First-principles data

1. 4H-SiC (space group P6₃mc) with 1.56% of the Si atoms replaced by P (7.6×10²⁰ cm⁻³), r2SCAN cell dimensions of the dopant-free crystal, periodic neutral dopants, k site 4-fold coordinated by C, local point group 3m, spin-orbit effects excluded: LAK on r2SCAN geometries (remark: not checked against measurements; another form is close in energy, and other methods may prefer it) Fermi level above the conduction band edge 0.264 eV
2. m-ZrO2(-111) hydroxylated with 4.5 bridging OH nm⁻², HfCl4 adsorbed on a full inhibitor layer of acetylacetone (enol) (bound by Hacac + OH* → C5H7O2* + H2O; 3.0 per nm²), 1.33 nm² slab cell, gas phase at 10 Pa: transition-state theory on HSE06-D3(BJ)//r2SCAN+rVV10 (remark: not checked against measurements; the adsorbed precursor has a lower state, perhaps behind a barrier; with estimated vibrations) log10 of the equilibrium fractional coverage by the intact molecule, ignoring reactions (250 °C) -8.7
3. a free-standing (-201) film of 6 cation layers cut from β (C2/m) Ga2O3, indexed on a 12.2 × 3.0 × 5.8 Å cell, 2×1 cell, with 2 NH3 taken up on each face per 45 Å² cell: PBEsol on r2SCAN+rVV10 geometries (remark: not checked against measurements; sensitive to the arrangement of H) magnitude of the difference between its faces' vacuum levels 0.01 eV
4. a free-standing (011) film of 12 cation layers cut from polar orthorhombic (Pca21) HfO2, polar axis c, 1×2 cell, with 1 × (O²⁻ added on the positive face and O²⁻ taken off on the negative face) per 74 Å² cell: r2SCAN+rVV10 (remark: not checked against measurements) mean cation Bader charge in cation layer 7 (counted from the polarization's positive face) 2.66 e, mean cation Bader charge in cation layer 8 (counted from the polarization's positive face) 2.66 e, mean cation Bader charge in cation layer 9 (counted from the polarization's positive face) 2.66 e, mean cation Bader charge in cation layer 10 (counted from the polarization's positive face) 2.65 e, mean cation Bader charge in cation layer 11 (counted from the polarization's positive face) 2.65 e, mean cation Bader charge in cation layer 12 (counted from the polarization's positive face) 2.59 e
5. free-standing (100) slab of antipolar orthorhombic (Pbca) Hf0.5Zr0.5O2 with 6 cation layers, +1.5% equibiaxial strain, adsorbate-free, plane-by-plane Hf/Zr alternation, hkl relative to a 10.0 × 5.2 × 5.1 Å cell: one-shot HSE06 on r2SCAN+rVV10 orbitals and geometries (remark: not checked against measurements; the k-mesh can miss a band edge) electron affinity (from the bulk band edge, mean of both faces) 3.01 eV
6. S–Xe pair (neutral atoms, isolated), state: lowest found, energy reference: free atoms: scalar-relativistic MP2 (remark: not checked against measurements) interaction energy (0.4 Å apart) 2861.9 eV, interaction energy (0.45 Å apart) 2084.2 eV, interaction energy (0.5 Å apart) 1568.1 eV, interaction energy (0.6 Å apart) 935.7 eV, interaction energy (0.7 Å apart) 566.4 eV, interaction energy (0.8 Å apart) 360.3 eV
7. hcp cobalt metal, titanium–vacancy pair moving on the cobalt sublattice, path: the lowest for long-range travel: RPBE (remark: a rival form or path lies close; this method missed its lab check) migration volume (positive if pressure raises the barrier) 2.3 Å³, slope of the migration barrier with tensile biaxial strain in the (001) plane -24 meV/%, slope of the migration barrier with tensile strain under uniaxial stress along [100] (minimum over orientations) -43 meV/%, slope of the migration barrier with tensile strain under uniaxial stress along [100] (maximum over orientations) 50 meV/%
8. solid Ti(C18H15As)Cl4 (C18H15As has SMILES c1ccc([As](c2ccccc2)c2ccccc2)cc1), molecular crystal, space group P21/c, Z = 4 in the primitive cell: r2SCAN-D4//rev-vdW-DF2 (remark: the same calculation in rev-vdW-DF2 missed its lab check on differences between like compounds) static sublimation energy (no vibrations) 140.7 kJ/mol, sublimation enthalpy at 298 K (estimated as the static energy minus 2RT) 135.8 kJ/mol, D4 dispersion part of the static sublimation energy 92.3 kJ/mol
9. cubic BAs [F-43m], interstitial H, charge -1: hybrid DFT (HSE06) (remark: from a small supercell, whose images affect the defect strongly) distance from H to B (the nearest B) 1.20 Å, stretching force constant between H and B (the nearest B) 16.4 eV/Å², distance from H to B (the 2nd to 4th nearest B) 2.19 Å, stretching force constant between H and B (the 2nd to 4th nearest B) 0.3 eV/Å², distance from H to As (the 3 nearest As) 2.33 Å, stretching force constant between H and As (the 3 nearest As) 2.0 eV/Å²
10. gaseous Mo(MeCp)(NO), name: (methylcyclopentadienyl)(nitrosyl)molybdenum: PBE0-D3(BJ)//ωB97X-D3(BJ) (remark: not checked against measurements; a ground state's spin is unsure) vertical ionization energy 6.47 eV, adiabatic ionization energy 6.25 eV, vertical electron affinity 1.02 eV, adiabatic electron affinity 1.22 eV
11. non-crystalline Al2O3, reaction Al-O + NH3 → Al-NH2 + H-O of one molecule with one Al-O bond, single 1.88 Å bond screened for a low-energy TS, first shell of attacked Al: 5 O, of leaving O: 3 Al at 94° and 131° to the bond, molecule at the site but not yet reacted: r2SCAN+rVV10 (remark: a learned potential made the glass; other bonds change too) distance from the attacked Al to the leaving O 1.91 Å, distance from the attacked Al to the molecule's N 3.15 Å, distance from the molecule's N to the transferred H 1.03 Å, distance from the leaving O to the transferred H 1.99 Å
12. amorphous Si3N4 with 4.3 NH2 and 4.3 NH per nm², reaction [C2H3O2]* + Mo(PhEt)2 → [C2H3O2]Mo(PhEt)* + PhEt (Mo(PhEt)2 = bis(ethylbenzene)molybdenum) at a full inhibitor layer of acetic acid (bound by AcOH + NH2* → C2H3O2* + NH3; 4.3 per nm²), 1.16 nm² cell, gas at 10 Pa: transition-state theory on r2SCAN+rVV10 (remark: not checked against measurements; crowded by its periodic images; from a constrained structure, not a true saddle; its edge-sharing tetrahedra may be unusually reactive; one patch of a glass that a learned potential made; the slab has a lower form; the top may be a constrained point on the way into the layer; with estimated vibrations) log10 of the net rate per site in s⁻¹, ignoring competing reactions (150 °C) -22.5, log10 of the net rate per site in s⁻¹, ignoring competing reactions (250 °C) -18.8, log10 of the net rate per site in s⁻¹, ignoring competing reactions (350 °C) -16.2
13. niobium metal (Nb) [Im-3m], C bound to a monovacancy, C coordinated by 6 Nb: DFT (r2SCAN) vibrational energy ħω of C in the fixed host (lowest of three modes) 63 meV, vibrational energy ħω of C in the fixed host (middle of three modes) 66 meV, vibrational energy ħω of C in the fixed host (highest of three modes) 85 meV
14. clean Cu(111) single-crystal surface, ordered monolayer of the carboxylic acid C3H6O2 (R-COOH → RCOO* + ½ H2, R = ethyl), 3.64 × 10¹⁴ molecules/cm², 1 per cell: BEEF-vdW on rev-vdW-DF2 geometries (remark: not checked against measurements) reaction energy per molecule (from the uncoated surface and the gas, negative if favourable) -0.46 eV, work function of the uncoated surface 4.98 eV
15. F/RuAl(110) with 8.0 F atoms nm⁻² adsorbed on the originally clean surface, surface area of 1.00 nm² per cell: r2SCAN+rVV10 (remark: a rebuilt layer, which a real surface needn't reach; r2SCAN+rVV10's magnetism here may be an artefact) mean Bader charge before the modification (lifted surface Al bonded to 3 F of the added atoms) 1.72 e, mean Bader charge after the modification (lifted surface Al bonded to 3 F of the added atoms) 2.18 e, mean length of the intact back bonds to Ru before the modification (lifted surface Al bonded to 3 F of the added atoms) 2.578 Å, mean length of the intact back bonds to Ru after the modification (lifted surface Al bonded to 3 F of the added atoms) 2.740 Å
16. the reaction Ru(dmbd)* → Ru* + dmbd* on Ru(10-15), dmbd: 2,3-dimethylbutadiene: rev-vdW-DF2 (remark: this method missed its lab check) activation barrier from the adsorbed reactant 0.39 eV